InGaZnO4 (amorphous, quench rate = 270 K/ps), Ga atom (bonded to 4 O; 3.06 Å from the defect) at an O vacancy (charge 0; the missing O was bonded to 2 In and 1 Ga; nearest metals In at 1.7 Å, In at 2.1 Å, Ga at 2.4 Å, Ga at 3.1 Å and Ga at 3.4 Å)
functional: r²SCAN
remark: such values missed their lab check; a learned potential made the glass; the structure isn't a minimum in HSE06
⁷¹Ga quadrupolar coupling constant C_Q: 15.9 MHz
asymmetry parameter η of the electric field gradient tensor: 0.42